wurtzite-type AlN with gallium substituted on 16.7% and yttrium on 16.7% of the cation sites, zero pressure, one Al$_{32}$Ga$_{8}$Y$_{8}$N$_{48}$ SQS, single-domain state by LDA (remark: not checked against measurements) -> elastic constant C11 303 GPa, elastic constant C12 142 GPa, elastic constant C13 121 GPa, elastic constant C33 284 GPa, elastic constant C44 87 GPa
a-TiO$_{2}$ (4.1 OH/nm²), reaction [C4H9S]* + MoCl5 → Cl* + [C4H9S]MoCl4 at a full inhibitor layer of butanethiol (bound by BuSH + OH* → C4H9S* + H2O; 2.7 per nm²), at a gas pressure of 10 Pa, in a 1.46 nm² simulation cell by transition-state theory on rev-vdW-DF2//r²SCAN+rVV10 (remark: not checked against measurements; from a constrained structure, not a true saddle; one patch of a glass that a learned potential made; the products lie above the transition state; with estimated vibrations) -> Arrhenius activation energy of the reaction from the adsorbed state (400 °C) 0.20 eV, log10 of the rate constant of the reaction from the adsorbed state in s⁻¹ (400 °C) 11.7, log10 of the reaction probability per collision (400 °C) 0.0
wurtzite Al$_{0.67}$Sc$_{0.33}$N doped with 16.7% In on the cation sites, zero pressure, single Al$_{24}$Sc$_{16}$In$_{8}$N$_{48}$ SQS realization, uniform (no nucleation or domain walls) switching through the layered hexagonal structure by PBEsol (remark: the same calculation in r2SCAN+rVV10 missed its lab check; real films switch at far lower fields) -> intrinsic coercive field from the path's steepest slope (forward) 12.4 MV/cm, intrinsic coercive field from the path's steepest slope (backward) 12.8 MV/cm
anatase-phase TiO$_{2}$ with 2 Er substituted for Ti and 1 O atom removed in a cell of 16 formula units, lowest-energy config. found, stress = 0, SG Pm, ideal anatase axes a ≤ b by LDA (remark: the same calculation in r2SCAN+rVV10 missed its lab check; the anatase cell is probably only metastable; functionals disagree on whether it's polar; the cell is polar, so this may be a frozen ferroelectric's response) -> soft-mode frequency along a 34 cm-1, soft-mode frequency along b 73 cm-1, soft-mode frequency along c 311 cm-1, soft-mode share of the ionic permittivity along a 0.62, soft-mode share of the ionic permittivity along b 0.17, soft-mode share of the ionic permittivity along c 0.13
H atom adsorbed on Ir(211) at a N precoverage of 3.7 nm⁻², surface cell area 1.09 nm² by rev-vdW-DF2 -> shortest bond from adsorbate H to surface Ir 1.72 Å
I2 adsorbed on the (10$\bar{1}$2) facet of NbSi$_{2}$ with Si as the terminating layer by detailed balance with unit sticking on optB88-vdW//rev-vdW-DF2 (remark: the same calculation in rev-vdW-DF2 missed its lab check on binding energies; some starts fell apart, so it may be short-lived) -> log10 of the desorption rate constant in s⁻¹ (200 °C) 7.7, log10 of the desorption rate constant in s⁻¹ (300 °C) 9.0, log10 of the desorption rate constant in s⁻¹ (400 °C) 9.9
gas-phase reaction Si(nPr)Cl3 + HF → SiFCl3 + C3H8 by PBE0-D3(BJ) (remark: not checked against measurements; the barrier from the reactants' complex may be much higher) -> activation enthalpy at 298 K (one step, from separated reactants) 159.9 kJ/mol, activation entropy at 298 K and 1 bar (one step, from separated reactants) -152 J/(mol K)
Mo(321) with adsorbed CHCHC by rev-vdW-DF2 (remark: this method missed its lab check) -> formation energy (against CH4(g) and H2(g)) 1.87 eV
OH⁻ + PH fragmentation channel in DEA to gaseous PH(OH) by PBE0-D3(BJ)//ωB97X-D3(BJ) (remark: not checked against measurements) -> thermochemical threshold energy at 0 K 2.16 eV
amorphous multicomponent oxide with In, Ga and Zn cations in a mole ratio of 1:3:2, Ga atom (bonded to 4 O; 3.03 Å from the defect) at an O vacancy holding one H (charge +1; as H on metal; the missing O was bonded to 1 In, 1 Ga and 1 Zn; nearest metals Zn at 1.7 Å, Ga at 2.0 Å, In at 2.6 Å, Ga at 3.1 Å and Ga at 3.2 Å) by HSE06 on r²SCAN geometries (remark: such values missed their lab check; a learned potential made the glass) -> quadrupole coupling C_Q of ⁷¹Ga 22.2 MHz
amorphous Al2O3 with 7.2 OH per nm², reaction BuCCH → C6H9* + H* (by C-H scission; BuCCH = 1-hexyne), 1.11 nm² cell, gas at 10 Pa by transition-state theory on optB88-vdW//r²SCAN+rVV10 (remark: r2SCAN+rVV10 missed its lab check on sticking probabilities; a lower path may exist; includes a surface proton's move; one patch of a glass that a learned potential made; the product can fall back, so it assumes a further step that takes 1 s; the slab has a lower form; with estimated vibrations) -> log10 of the net rate per site in s⁻¹, ignoring competing reactions (150 °C) -13.0, log10 of the net rate per site in s⁻¹, ignoring competing reactions (250 °C) -13.4, log10 of the net rate per site in s⁻¹, ignoring competing reactions (350 °C) -13.7, log10 of the net rate per site in s⁻¹, ignoring competing reactions (450 °C) -13.9
the aqueous cleavage of the Si-N bond of Si(OSiH3)3-NHSiH3 (a cluster model of silicon oxynitride) by H3PO4, 3 further explicit waters, etchant at 1 mol/L, associative path by B3LYP-D4/C-PCM (remark: this method missed its lab check; ωB97M-V's Si-N barriers are far below those from measured etch rates) -> Gibbs energy rise at 25 °C (between the two points that set ωB97M-V's barrier) 60.5 kJ/mol